Relaxed structures from a DFT study of Ga at the Σ7 (21-30)[0001] symmetric tilt grain boundary in hcp Ru

They can include metastable forms and reference structures, such as a clean host or a free molecule. Learned potentials proposed many of the starting structures, and made any amorphous part.

A slab (GaRu107, net moment 6.9 μB), relaxed in r2SCAN with the first 16 atoms held:
108
Lattice="4.2623 7.1544 0 -4.2623 7.1544 0 0 0 36.46" pbc="T T F"
Ru 1.067 2.347 16.278
Ru 1.067 9.502 16.278
Ru -1.064 6.462 17.182
Ru 3.198 6.462 17.182
Ru 1.067 4.999 17.436
Ru 1.067 12.153 17.436
Ru -1.064 8.826 17.639
Ru 3.198 8.826 17.639
Ru 1.067 2.718 18.807
Ru -1.064 4.32 18.838
Ru 1.067 9.873 18.807
Ru -1.064 11.473 18.838
Ru -3.195 7.293 19.244
Ru 1.067 7.293 19.244
Ru -1.064 8.841 20.022
Ru 3.198 8.842 20.022
Ru -1.063 4.442 6.503
Ru -1.064 11.597 6.503
Ru 1.068 2.882 6.757
Ru 1.068 10.037 6.757
Ru -1.063 6.93 7.323
Ru 3.199 6.93 7.323
Ru -3.195 5.443 7.581
Ru 1.068 5.443 7.581
Ru -1.064 2.341 8.143
Ru -1.064 9.495 8.143
Ru -3.195 8.003 8.433
Ru 1.068 8.003 8.432
Ru -1.064 4.934 9.028
Ru -1.064 12.088 9.028
Ru 1.068 3.41 9.304
Ru 1.068 10.564 9.304
Ru -1.064 7.469 9.899
Ru 3.199 7.469 9.899
Ru -3.195 5.951 10.221
Ru 1.068 5.951 10.221
Ru -1.064 2.875 10.799
Ru -1.064 10.03 10.799
Ru -3.195 8.494 11.066
Ru 1.067 8.494 11.066
Ru -1.064 5.438 11.724
Ru 3.199 5.438 11.724
Ru 1.067 3.908 11.991
Ru 1.067 11.062 11.99
Ru -1.064 7.978 12.538
Ru 3.199 7.978 12.538
Ru -3.195 6.455 12.91
Ru 1.067 6.455 12.911
Ru -1.064 3.386 13.449
Ru -1.064 10.541 13.449
Ru 1.067 1.853 13.683
Ru 1.067 9.008 13.683
Ru -1.064 5.928 14.39
Ru 3.198 5.928 14.39
Ru 1.067 4.403 14.683
Ru 1.067 11.557 14.684
Ru -1.064 8.488 15.116
Ru 3.198 8.488 15.116
Ru -3.195 6.971 15.552
Ru 1.067 6.971 15.552
Ru -1.064 3.916 16.168
Ru -1.064 11.07 16.168
Ru 1.067 4.815 20.32
Ru 1.067 11.97 20.317
Ru -1.064 6.304 20.6
Ru 3.198 6.304 20.6
Ru 1.067 2.238 21.375
Ru 1.067 9.393 21.377
Ru -1.065 3.786 21.546
Ru -1.064 10.94 21.546
Ru -3.195 6.85 22.096
Ru 1.067 6.847 22.098
Ru -1.063 8.364 22.531
Ru 3.197 8.364 22.531
Ru 1.067 4.296 23.023
Ru 1.067 11.45 23.026
Ru -1.061 5.835 23.303
Ru 3.195 5.835 23.303
Ru -3.195 8.88 23.972
Ru 1.067 8.884 23.974
Ru -1.061 3.269 24.226
Ru -1.067 10.423 24.226
Ru -3.195 6.34 24.783
Ru 1.067 6.334 24.798
Ru -1.066 7.862 25.147
Ru 3.199 7.862 25.147
Ru 1.067 3.787 25.71
Ru 1.067 10.944 25.693
Ru -1.068 5.313 25.971
Ru -1.061 12.467 25.971
Ru -3.195 8.411 26.617
Ru 1.067 8.396 26.631
Ru -1.064 2.777 26.912
Ru -1.064 9.931 26.912
Ru -3.195 5.845 27.432
Ru 1.067 5.86 27.405
Ru -1.069 7.35 27.771
Ru 3.203 7.35 27.771
Ru 1.067 3.298 28.358
Ru 1.067 10.422 28.359
Ru -1.108 4.795 28.634
Ru -1.02 11.949 28.634
Ru -3.195 7.746 29.207
Ru 1.067 7.835 29.209
Ru -1.046 2.214 29.435
Ru -1.083 9.368 29.435
Ga 1.067 5.377 29.94
Ru -3.195 5.482 29.958

A slab (GaRu108, net moment 4.9 μB), relaxed in r2SCAN with the first 16 atoms held:
109
Lattice="4.2623 7.1544 0 -4.2623 7.1544 0 0 0 36.46" pbc="T T F"
Ru 1.067 2.347 16.278
Ru 1.067 9.502 16.278
Ru -1.064 6.462 17.182
Ru 3.198 6.462 17.182
Ru 1.067 4.999 17.436
Ru 1.067 12.153 17.436
Ru -1.064 8.826 17.639
Ru 3.198 8.826 17.639
Ru 1.067 2.718 18.807
Ru -1.064 4.32 18.838
Ru 1.067 9.873 18.807
Ru -1.064 11.473 18.838
Ru -3.195 7.293 19.244
Ru 1.067 7.293 19.244
Ru -1.064 8.841 20.022
Ru 3.198 8.842 20.022
Ga -1.064 9.01 5.698
Ru -1.064 4.443 6.495
Ru -1.064 11.576 6.487
Ru 1.048 2.898 6.736
Ru 1.086 10.053 6.736
Ru -1.064 6.953 7.245
Ru 3.198 6.918 7.314
Ru -3.182 5.451 7.572
Ru 1.054 5.451 7.572
Ru -1.064 2.334 8.15
Ru -1.064 9.516 8.212
Ru -3.197 8.005 8.439
Ru 1.069 8.005 8.439
Ru -1.064 4.916 9.031
Ru -1.064 12.081 9.018
Ru 1.059 3.411 9.309
Ru 1.075 10.565 9.309
Ru -1.064 7.465 9.892
Ru 3.198 7.469 9.892
Ru -3.19 5.947 10.214
Ru 1.062 5.947 10.214
Ru -1.064 2.879 10.796
Ru -1.064 10.036 10.8
Ru -3.196 8.491 11.06
Ru 1.067 8.491 11.06
Ru -1.064 5.439 11.725
Ru 3.198 5.442 11.722
Ru 1.071 3.911 11.996
Ru 1.064 11.066 11.996
Ru -1.064 7.978 12.536
Ru 3.198 7.979 12.534
Ru -3.197 6.455 12.91
Ru 1.068 6.455 12.91
Ru -1.064 3.386 13.449
Ru -1.064 10.54 13.455
Ru 1.067 1.854 13.683
Ru 1.067 9.008 13.683
Ru -1.064 5.927 14.389
Ru 3.198 5.927 14.389
Ru 1.067 4.402 14.679
Ru 1.067 11.556 14.679
Ru -1.064 8.486 15.115
Ru 3.198 8.488 15.116
Ru -3.196 6.97 15.55
Ru 1.067 6.97 15.55
Ru -1.064 3.917 16.167
Ru -1.064 11.071 16.168
Ru 1.067 4.814 20.315
Ru 1.067 11.969 20.315
Ru -1.064 6.302 20.596
Ru 3.198 6.302 20.596
Ru 1.067 2.235 21.374
Ru 1.067 9.39 21.374
Ru -1.064 3.785 21.547
Ru -1.064 10.939 21.547
Ru -3.195 6.844 22.091
Ru 1.067 6.844 22.091
Ru -1.064 8.362 22.53
Ru 3.198 8.362 22.531
Ru 1.067 4.295 23.026
Ru 1.067 11.45 23.026
Ru -1.064 5.834 23.304
Ru 3.198 5.834 23.304
Ru -3.195 8.877 23.977
Ru 1.067 8.877 23.977
Ru -1.064 3.265 24.227
Ru -1.064 10.42 24.227
Ru -3.195 6.338 24.78
Ru 1.067 6.338 24.78
Ru 3.198 7.86 25.15
Ru -1.064 7.86 25.15
Ru 1.067 3.783 25.695
Ru 1.067 10.937 25.695
Ru -1.064 5.309 25.961
Ru -1.064 12.463 25.961
Ru -3.195 8.409 26.614
Ru 1.067 8.409 26.614
Ru -1.064 2.784 26.909
Ru -1.064 9.938 26.908
Ru -3.195 5.825 27.438
Ru 1.067 5.825 27.438
Ru -1.064 7.339 27.794
Ru 3.198 7.339 27.794
Ru 1.067 3.286 28.35
Ru 1.067 10.441 28.35
Ru -1.064 4.813 28.643
Ru -1.064 11.967 28.643
Ru -3.195 7.731 29.194
Ru 1.067 7.731 29.194
Ru -1.064 2.219 29.443
Ru -1.064 9.373 29.443
Ru -3.195 5.5 29.959
Ru 1.067 5.5 29.959
